Simulation summary

GdI (space group R-3m, no. 166) / r2SCAN+rVV10 / per-atom electron population of the occupied Gd(5d) states: 2.1 / normalized first moment of the occupied Gd 5d projected density of states about EF: -2.46 eV / per-atom electron population of the occupied Gd(4f) states: 7.0 / normalized first moment of the occupied Gd 4f projected density of states about EF: -6.47 eV / per-atom electron population of the occupied I(5p) states: 5.2 / normalized first moment of the occupied I 5p projected density of states about EF: -4.48 eV
Au2GdZn3 (space group P6/mmm, no. 191) / r²SCAN / per-atom electron population of the occupied Zn(3d) states: 10 / normalized first moment of the occupied Zn 3d projected density of states about EF: -7.64 eV
AST zeolite SiO2 (space group Fm-3m) / r²SCAN / per-atom electron population of the occupied Si(3p) states: 0.9 / centre of gravity of the occupied Si 3p states with respect to the top of the valence band: -4.70 eV / per-atom electron population of the occupied O(2p) states: 5.2 / centre of gravity of the occupied O 2p states with respect to the top of the valence band: -2.83 eV
As2Fr3O8Y (space group P-3m1, no. 164) / r²SCAN / per-atom electron population of the occupied O(2p) states: 5.0 / centre of gravity of the occupied O 2p states with respect to the top of the valence band: -1.69 eV
Br2GdLaO2 (space group P4mm, no. 99) / r2SCAN+rVV10 / per-atom electron population of the occupied La(5d) states: 1.2 / centre of gravity of the occupied La 5d states with respect to the top of the valence band: -2.25 eV / per-atom electron population of the occupied La(4f) states: 0.2 / centre of gravity of the occupied La 4f states with respect to the top of the valence band: -1.27 eV / per-atom electron population of the occupied Gd(5d) states: 1.2 / centre of gravity of the occupied Gd 5d states with respect to the top of the valence band: -2.16 eV
Ag2Al2Ba (space group P4/nmm, no. 129) / r²SCAN / per-atom electron population of the occupied Ba(5p) states: 6.0 / normalized first moment of the occupied Ba 5p projected density of states about EF: -13.46 eV / per-atom electron population of the occupied Ag(4d) states: 9.8 / normalized first moment of the occupied Ag 4d projected density of states about EF: -5.29 eV / per-atom electron population of the occupied Al(3p) states: 2.5 / normalized first moment of the occupied Al 3p projected density of states about EF: -2.20 eV
Cu2F8RbSn (space group P-1, no. 2) / r2SCAN+U / per-atom electron population of the occupied Sn(5p) states: 0.7 / normalized first moment of the occupied Sn 5p projected density of states about EF: -7.53 eV / per-atom electron population of the occupied F(2p) states: 5.7 / normalized first moment of the occupied F 2p projected density of states about EF: -5.74 eV
ordered Mn3Ge0.5Si0.5 (space group P4/mmm, no. 123) / r²SCAN / per-atom electron population of the occupied Si(3p) states: 3.3 / normalized first moment of the occupied Si 3p projected density of states about EF: -4.43 eV
C17H11CoN3O4 (space group Pc, no. 7) / r2SCAN+rVV10 / per-atom electron population of the occupied N(2p) states: 3.4 / centre of gravity of the occupied N 2p states with respect to the top of the valence band: -5.25 eV / per-atom electron population of the occupied H(1s) states: 0.6 / centre of gravity of the occupied H 1s states with respect to the top of the valence band: -6.73 eV
BaHLi2Sb (space group Cmcm, no. 63) / r²SCAN / per-atom electron population of the occupied H(1s) states: 1.6 / centre of gravity of the occupied H 1s states with respect to the top of the valence band: -3.68 eV
C9H6O8Pb2 (space group P-1, no. 2) / r2SCAN+rVV10 / per-atom electron population of the occupied Pb(6s) states: 1.9 / centre of gravity of the occupied Pb 6s states with respect to the top of the valence band: -5.10 eV / per-atom electron population of the occupied Pb(6p) states: 0.9 / centre of gravity of the occupied Pb 6p states with respect to the top of the valence band: -3.00 eV / per-atom electron population of the occupied H(1s) states: 0.5 / centre of gravity of the occupied H 1s states with respect to the top of the valence band: -5.93 eV
C11H8Br2 (space group P-1, no. 2) / r2SCAN+rVV10 / per-atom electron population of the occupied C(2p) states: 3.1 / per-atom electron population of the occupied H(1s) states: 0.7 / centre of gravity of the occupied H 1s states with respect to the top of the valence band: -5.93 eV / per-atom electron population of the occupied Br(4p) states: 5.1 / centre of gravity of the occupied Br 4p states with respect to the top of the valence band: -2.58 eV
C7H3F3O2 (space group P21/c, no. 14) / r2SCAN+rVV10 / per-atom electron population of the occupied F(2p) states: 5.3 / centre of gravity of the occupied F 2p states with respect to the top of the valence band: -5.63 eV
Tl4OIBr (space group P21/m) / r2SCAN+rVV10 / per-atom electron population of the occupied I(5p) states: 5.2 / centre of gravity of the occupied I 5p states with respect to the top of the valence band: -1.42 eV / per-atom electron population of the occupied Br(4p) states: 5.3 / centre of gravity of the occupied Br 4p states with respect to the top of the valence band: -2.00 eV
AsMgS3 (space group C2/m, no. 12) / r2SCAN+rVV10 / per-atom electron population of the occupied As(4s) states: 1.4 / centre of gravity of the occupied As 4s states with respect to the top of the valence band: -12.37 eV / per-atom electron population of the occupied As(4p) states: 2.8 / per-atom electron population of the occupied S(3p) states: 4.7 / centre of gravity of the occupied S 3p states with respect to the top of the valence band: -1.93 eV
BaAg2SnTe3Se (space group P1) / r2SCAN+rVV10 / per-atom electron population of the occupied Ag(4d) states: 9.9 / centre of gravity of the occupied Ag 4d states with respect to the top of the valence band: -4.28 eV / per-atom electron population of the occupied Ba(5p) states: 6.0 / centre of gravity of the occupied Ba 5p states with respect to the top of the valence band: -13.90 eV / per-atom electron population of the occupied Sn(5s) states: 1.4 / centre of gravity of the occupied Sn 5s states with respect to the top of the valence band: -8.56 eV
Ba2SrTe7Th (space group Imm2, no. 44) / r2SCAN+rVV10 / per-atom electron population of the occupied Ba(5p) states: 6.0 / centre of gravity of the occupied Ba 5p states with respect to the top of the valence band: -13.00 eV / per-atom electron population of the occupied Th(6d) states: 2.5 / per-atom electron population of the occupied Th(5f) states: 0.6 / centre of gravity of the occupied Th 5f states with respect to the top of the valence band: -1.16 eV / per-atom electron population of the occupied Te(5s) states: 1.8
IrMoPtV (space group Pmmm, no. 47) / r²SCAN / per-atom electron population of the occupied V(3d) states: 3.8 / normalized first moment of the occupied V 3d projected density of states about EF: -2.02 eV / per-atom electron population of the occupied Mo(4d) states: 5.3 / normalized first moment of the occupied Mo 4d projected density of states about EF: -2.92 eV / per-atom electron population of the occupied Ir(5d) states: 7.9 / normalized first moment of the occupied Ir 5d projected density of states about EF: -3.55 eV
AlGa2Zr (space group P4/mmm, no. 123) / r²SCAN / per-atom electron population of the occupied Al(3p) states: 1.9 / normalized first moment of the occupied Al 3p projected density of states about EF: -4.43 eV
C10H17N3O4 (space group P21, no. 4) / r2SCAN+rVV10 / per-atom electron population of the occupied N(2p) states: 3.8 / centre of gravity of the occupied N 2p states with respect to the top of the valence band: -4.96 eV
AgGa3Y4 (space group P4/mmm, no. 123) / r²SCAN / per-atom electron population of the occupied Y(4d) states: 2.1 / normalized first moment of the occupied Y 4d projected density of states about EF: -2.15 eV / per-atom electron population of the occupied Ag(4d) states: 9.7 / normalized first moment of the occupied Ag 4d projected density of states about EF: -5.27 eV / per-atom electron population of the occupied Ga(4s) states: 1.2 / normalized first moment of the occupied Ga 4s projected density of states about EF: -6.39 eV
InNi6Sb (space group Pmm2, no. 25) / r²SCAN / per-atom electron population of the occupied Sb(5s) states: 1.6 / normalized first moment of the occupied Sb 5s projected density of states about EF: -11.04 eV / per-atom electron population of the occupied Sb(5p) states: 3.6 / normalized first moment of the occupied Sb 5p projected density of states about EF: -5.20 eV
ordered NiSb1.5As0.5 (space group Pm, no. 6) / r²SCAN / per-atom electron population of the occupied Ni(3d) states: 8.8 / normalized first moment of the occupied Ni 3d projected density of states about EF: -2.57 eV / per-atom electron population of the occupied Sb(5s) states: 1.7 / normalized first moment of the occupied Sb 5s projected density of states about EF: -9.54 eV / per-atom electron population of the occupied Sb(5p) states: 3.3 / normalized first moment of the occupied Sb 5p projected density of states about EF: -3.51 eV
O7P2U (space group P1, no. 1) / r2SCAN+U / per-atom electron population of the occupied U(6d) states: 1.4 / centre of gravity of the occupied U 6d states with respect to the top of the valence band: -5.69 eV / per-atom electron population of the occupied U(5f) states: 2.6 / centre of gravity of the occupied U 5f states with respect to the top of the valence band: -1.04 eV / per-atom electron population of the occupied P(3p) states: 1.0 / centre of gravity of the occupied P 3p states with respect to the top of the valence band: -7.00 eV
SnSr5Zn2 (space group I4/mcm, no. 140) / r²SCAN / per-atom electron population of the occupied Zn(3d) states: 10 / normalized first moment of the occupied Zn 3d projected density of states about EF: -7.25 eV / per-atom electron population of the occupied Sn(5s) states: 1.8 / normalized first moment of the occupied Sn 5s projected density of states about EF: -6.91 eV / per-atom electron population of the occupied Sn(5p) states: 4.4 / normalized first moment of the occupied Sn 5p projected density of states about EF: -1.44 eV
CaN2Th (space group I41/amd, no. 141) / r²SCAN / per-atom electron population of the occupied Th(6d) states: 1.9 / centre of gravity of the occupied Th 6d states with respect to the top of the valence band: -2.00 eV / per-atom electron population of the occupied Th(5f) states: 0.7 / centre of gravity of the occupied Th 5f states with respect to the top of the valence band: -1.15 eV / per-atom electron population of the occupied N(2p) states: 4.2 / centre of gravity of the occupied N 2p states with respect to the top of the valence band: -1.36 eV
IrPdS4V (space group Imma, no. 74) / r²SCAN / per-atom electron population of the occupied Pd(4d) states: 9.0 / normalized first moment of the occupied Pd 4d projected density of states about EF: -2.92 eV / per-atom electron population of the occupied Ir(5d) states: 7.5 / normalized first moment of the occupied Ir 5d projected density of states about EF: -3.28 eV / per-atom electron population of the occupied V(3d) states: 3.7 / normalized first moment of the occupied V 3d projected density of states about EF: -2.07 eV
Au3Pd12Sn (space group P4/mmm, no. 123) / r²SCAN / per-atom electron population of the occupied Sn(5p) states: 2.4 / normalized first moment of the occupied Sn 5p projected density of states about EF: -4.28 eV
Ge2Ni2Pr (space group I4/mmm, no. 139) / r²SCAN / per-atom electron population of the occupied Ge(4p) states: 3.0 / normalized first moment of the occupied Ge 4p projected density of states about EF: -3.25 eV
GaNiS7Sm3 (space group P63, no. 173) / r²SCAN / per-atom electron population of the occupied S(3p) states: 4.7 / centre of gravity of the occupied S 3p states with respect to the top of the valence band: -2.36 eV
MnMoSe4 (space group Cm, no. 8) / r2SCAN+rVV10 / per-atom electron population of the occupied Mn(3d) states: 5.5 / centre of gravity of the occupied Mn 3d states with respect to the top of the valence band: -3.34 eV / per-atom electron population of the occupied Mo(4d) states: 5.1 / centre of gravity of the occupied Mo 4d states with respect to the top of the valence band: -3.08 eV / per-atom electron population of the occupied Se(4p) states: 4.3 / centre of gravity of the occupied Se 4p states with respect to the top of the valence band: -3.44 eV
La5PS4 (space group I4/mmm, no. 139) / r2SCAN+rVV10 / per-atom electron population of the occupied La(5d) states: 2.0 / per-atom electron population of the occupied La(4f) states: 0.2 / normalized first moment of the occupied La 4f projected density of states about EF: -2.43 eV / per-atom electron population of the occupied P(3p) states: 3.7 / normalized first moment of the occupied P 3p projected density of states about EF: -2.63 eV / per-atom electron population of the occupied S(3p) states: 4.5